First-principles data

According to r²SCAN+rVV10, a-Zn₀.₆₅W₀.₂Ge₀.₁₅Ox (remark: a learned potential made the glass) has a density ρ of 5.755 g/cm³, a Young's modulus of elasticity of 64.0 GPa, a ⟨CN_cation⟩ of 4.51, an average bond length of 1.925 Å and a formation energy relative to the pure elements of -1.83 eV atom⁻¹. According to r²SCAN with HSE06's shift, a-Y₀.₄Al₀.₃Si₀.₃Ox (remark: a learned potential made the glass) has a computed Tauc gap of 6.19 eV and an index of refraction at 633 nm of 1.763. According to r²SCAN+rVV10, a-Ti₀.₉₂Bi₀.₀₈Ox (remark: a learned potential made the glass) has a density ρ of 4.483 g/cm³, a Young's modulus of elasticity of 116 GPa, a ⟨CN_cation⟩ of 5.78, an average bond length of 1.984 Å and a formation energy relative to the pure elements of -3.17 eV atom⁻¹. According to r²SCAN with HSE06's shift, a-Ti₀.₅₁Bi₀.₃₆La₀.₁₃Ox (remark: a learned potential made the glass) has a computed Tauc gap of 3.72 eV and an index of refraction at 633 nm of 2.383. At the r²SCAN+rVV10 level, amorphous aluminum calcium strontium silicon oxynitride (Al₀.₄₆Ca₀.₂₅Sr₀.₂₂Si₀.₀₇O₀.₇₁₉N₀.₃₈₇) (remark: a learned potential made the glass) shows a density ρ of 3.374 g/cm³, a Young's modulus of elasticity of 101 GPa, a ⟨CN_cation⟩ of 4.87, an average bond length of 2.205 Å and a formation energy relative to the pure elements of -2.50 eV atom⁻¹. At the r²SCAN with HSE06's shift level, amorphous Sb56Si13S31 (remark: a learned potential made the glass) shows an index of refraction at 1550 nm of 4.433. According to r²SCAN with HSE06's shift, a-HfTiZrOx (Hf:Ti:Zr = 50:30:20) (remark: a learned potential made the glass) has a computed Tauc gap of 4.41 eV and an index of refraction at 633 nm of 2.175. At the r2SCAN level, a-BNH (atomic ratio B:N:H = 45:40:15, ρ = 2.411 g/cm³) (remark: a learned potential made the glass) shows a static relative permittivity εr of 7.17.